YFe4As2 (yttrium iron arsenide) (space group P42/mnm) by r²SCAN + spin-orbit coupling → spin magnetization 1.15 T
BaSrTaN3 (barium strontium tantalum nitride) (space group C2/c) by r²SCAN (remark: elastically unstable) → elastic stiffness constant C44 23.0 GPa, elastic stiffness constant C55 50.4 GPa, elastic stiffness constant C66 8.2 GPa, elastic stiffness constant C15 -23.5 GPa, elastic stiffness constant C25 -6.1 GPa, elastic stiffness constant C35 -37.1 GPa
RaMgBiH (space group P3m1) by r²SCAN+rVV10 → radium electric field gradient (Vzz) 10.6 ×10²¹ V/m², (Vxx − Vyy)/Vzz at the Ra site 0.00, magnesium electric field gradient (Vzz) -0.27 ×10²¹ V/m², (Vxx − Vyy)/Vzz at the Mg site 0.00, unsigned quadrupole coupling constant (QCC) of Mg 1.32 MHz, highest ν_NQR(Mg) 0.396 MHz
Cr1 Li1 O4 P1 (space group P21/m) by r²SCAN+U → average volume per atom 10.5 Å³/atom
LaPdP (space group I41md) by r²SCAN → average Bader charge of La 1.65 e, average Bader charge of Pd -0.63 e, average Bader charge of P -1.02 e
BaRh2Zn3 intermetallic (space group Cmcm) by r²SCAN (remark: metallic, and in good metals electrons carry most of the heat) → B/G ratio 3.47, speed of longitudinal sound waves 3.90 km s⁻¹, speed of sound (transverse waves) 1.78 km s⁻¹, average speed of sound 2.01 km s⁻¹, Debye temperature 223 K, minimum phonon thermal conductivity 0.58 W/(m·K)
Fr3AuS2 (space group R-3c) by r²SCAN+rVV10 → hole effective mass in the ab plane 2.1 m0, mh* (∥ c) 2.0 m0
InSn2Se3 (indium tin selenide) (space group Immm) by r²SCAN+rVV10 → N(EF) including spin-orbit coupling 0.24 per eV per atom
As2 Sb3 Sc6 Te1 (space group C2/m) by r²SCAN → average volume per atom 23.7 Å³/atom
Br2 Hg1 N2 (space group C2/m) by r²SCAN+rVV10 → conduction-band effective mass 1.40 m0
CuMn3Cl8 (space group C2/m) by r²SCAN+U+rVV10 shifted to the HSE06 gap → refractive index extrapolated to infinite wavelength 1.88, clamped-ion dielectric permittivity ε(∞) 3.53, index of refraction at 589 nm 2.02, long-wavelength birefringence 0.099, birefringence at a wavelength of 589 nm 0.250, E_onset (direct absorption, α = 1/μm) 2.01 eV
HoCdRhO4 (holmium cadmium rhodium oxide) (space group Imma) by r²SCAN → B0 137 GPa
LaInF6 (lanthanum indium fluoride) (space group Fm-3m) by r²SCAN → formation energy -3.56 eV/atom
Ca3Al2 intermetallic (space group C2/c) by r²SCAN → formation energy -0.23 eV/atom
MgIrPtZn intermetallic (space group F-43m) by r²SCAN → Ir 5d contribution to N(EF) in states per eV per Ir atom 0.48, Pt 5d contribution to N(EF) in states per eV per Pt atom 0.20, Zn 3d contribution to N(EF) in states per eV per Zn atom 0.012
Ag3SnP7 (silver tin phosphide) (space group P21/m) by GW (G0W0 from r²SCAN) → theoretical min. direct gap 1.14 eV, spectral weight of the quasiparticle peak at the VBM 0.76, quasiparticle weight at the conduction band minimum 0.78, theoretical band gap with SOC 0.98 eV, theoretical min. direct gap (incl. SOC) 1.14 eV
Ca2NiCu intermetallic (space group Amm2) by r²SCAN → shortest Ni–Cu distance 2.36 Å, shortest Ca–Ni distance 2.94 Å, shortest Ca–Cu distance 2.95 Å
La2TiIr4Ge3 (lanthanum titanium iridium germanide) (space group P-4m2) by r²SCAN → lanthanum electric field gradient (Vzz) 5.00 ×10²¹ V/m², (Vxx − Vyy)/Vzz at the La site 0.93, unsigned quadrupole coupling constant (QCC) of La 24.9 MHz, highest ν_NQR(La) 4.84 MHz, titanium electric field gradient (Vzz) 1.60 ×10²¹ V/m², (Vxx − Vyy)/Vzz at the Ti site 0.00
Zr2FeGa8 intermetallic (space group P4/mmm) by r²SCAN → intraband plasma frequency 3.86 eV, root mean square (RMS) electron velocity on the Fermi surface 4.54 ×10⁵ m/s, resistivity–mean free path product (ρλ) 16.4 ×10⁻¹⁶ Ω m², ωp,min 3.70 eV, ωp,max 3.93 eV, resistivity–mean free path product along the best axis 15.9 ×10⁻¹⁶ Ω m²
Fe8Al2Si (space group C2/m) by r²SCAN → product of resistivity and electron mean free path along the least favourable axis 12.7 ×10⁻¹⁶ Ω m², degree of transport spin polarisation 75 %
Sc2Mg8Ag intermetallic (space group P4/mmm) by r²SCAN → spectral reflectance R(λ) at 450 nm 61 %, spectral reflectance R(λ) at 550 nm 59 %, spectral reflectance R(λ) at 633 nm 60 %, spectral reflectance R(λ) at 650 nm 61 %
C8H14N4OS (space group P-1) by r²SCAN+rVV10 shifted to the HSE06 gap → E_onset (direct absorption, α = 1/μm) 4.06 eV, theoretical absorption onset relative to the band gap 0.04 eV, E_onset (direct absorption, α = 10/μm) 4.23 eV, direct-transition absorption coefficient α(589 nm) 0.00 per μm, η_max of an ideal 0.5 μm thick solar cell (direct transitions only) 0.0 %
KLiSrBr4 (space group P21/m) by r²SCAN+rVV10 → formation energy -2.07 eV/atom
Sc2Mg3Al2 intermetallic (space group Cmmm) by r²SCAN → Sc 3d contribution to N(EF) in states per eV per Sc atom 0.85, Al 3p contribution to N(EF) in states per eV per Al atom 0.19
Sc3CuGa2 intermetallic (space group P4/mmm) by r²SCAN → Sc 3d contribution to N(EF) in states per eV per Sc atom 0.74, Cu 3d contribution to N(EF) in states per eV per Cu atom 0.17, Ga 4s contribution to N(EF) in states per eV per Ga atom 0.025, Ga 4p contribution to N(EF) in states per eV per Ga atom 0.21
Ca4SnTe5 (calcium tin telluride) (space group I4/mmm) by r²SCAN+rVV10 → B0 43 GPa
Y2Ir4CuGe3 (yttrium iridium copper germanide) (space group P-4m2) by r²SCAN → average volume per atom 17.4 Å³/atom
MgZn2IrO6 (space group R3) by r²SCAN → ab-plane effective electron mass 1.5 m0, electron effective mass along [001] 1.6 m0
Zr3Ag2Zn intermetallic (space group P4/mmm) by r²SCAN → Im ε_inter at ħω = 0.5 eV 59, Im ε_inter at ħω = 0.75 eV 55, Im ε_inter at ħω = 1 eV 42, Im ε_inter at ħω = 1.25 eV 31, Im ε_inter at ħω = 1.5 eV 24, Im ε_inter at ħω = 2 eV 17
LiNpCl6 (lithium neptunium chloride) (space group R-3) by r²SCAN+rVV10 → conduction-band effective mass 13.00 m0
F1 La3 O12 Se4 (space group P63mc) by HSE06 → theoretical min. direct gap 5.79 eV, theoretical band gap with SOC 5.66 eV
AlB2-type YbB2 by r²SCAN → hyperbolic window width 0.00 eV, avg. Im ε_inter for λ from 800 to 2500 nm 28